{"compound": "AlN (P63mc) with C on 1.39% of the Al sites (6.7×10²⁰ cm⁻³)", "system": "periodic array of neutral dopants, at the undoped r2SCAN lattice, site symmetry m, no spin-orbit coupling", "method": "TASK on r2SCAN geometries", "remark": "not checked against measurements; another form is close in energy, and other methods may prefer it", "theoretical second-lowest minority-spin in-gap impurity band, mean energy above the VBM [eV]": 5.47, "theoretical minimum of the second-lowest minority-spin dopant-induced band in the gap relative to the valence band maximum [eV]": 5.38, "theoretical upper edge of the second-lowest minority-spin in-gap impurity band relative to the VBM [eV]": 5.50, "filling of the second-lowest spin-minority impurity band within the gap [%]": 0.0, "carbon fraction of the 2nd-lowest minority-spin impurity band in the gap [%]": 50, "2nd-lowest minority-spin in-gap IB weight on C's neighbors [%]": 12}
{"compound": "3C polytype of SiC (F-43m) with thallium substituting for 6.25% of the carbon at a dopant density of 3.0×10²¹ cm⁻³", "system": "periodic array of neutral dopants, at the undoped r2SCAN lattice, no spin-orbit coupling", "method": "LAK on r2SCAN geometries", "remark": "not checked against measurements; its carriers are neither clearly free nor bound; the valence band edge is ill-defined", "theoretical second-lowest minority-spin in-gap impurity band, mean energy above the VBM [eV]": 1.92, "theoretical minimum of the second-lowest minority-spin dopant-induced band in the gap relative to the valence band maximum [eV]": 1.62, "theoretical upper edge of the second-lowest minority-spin in-gap impurity band relative to the VBM [eV]": 2.38, "filling of the second-lowest spin-minority impurity band within the gap [%]": 49, "thallium fraction of the 2nd-lowest minority-spin impurity band in the gap [%]": 31, "2nd-lowest minority-spin in-gap IB weight on Tl's neighbors [%]": 26}
{"compound": "Tl-substituted 4H-SiC (P63mc, dopant concentration 7.6×10²⁰ cm⁻³, 1.56% of C positions)", "system": "periodic array of neutral dopants, site beside 4 Si (hexagonal), at the undoped r2SCAN lattice, site symmetry 3m, no spin-orbit coupling", "method": "HSE06 on r2SCAN geometries", "remark": "not checked against measurements; another form is close in energy, and other methods may prefer it", "theoretical second-lowest minority-spin in-gap impurity band, mean energy above the VBM [eV]": 1.95, "theoretical minimum of the second-lowest minority-spin dopant-induced band in the gap relative to the valence band maximum [eV]": 1.79, "theoretical upper edge of the second-lowest minority-spin in-gap impurity band relative to the VBM [eV]": 2.34, "filling of the second-lowest spin-minority impurity band within the gap [%]": 75, "thallium fraction of the 2nd-lowest minority-spin impurity band in the gap [%]": 32, "2nd-lowest minority-spin in-gap IB weight on Tl's neighbors [%]": 27}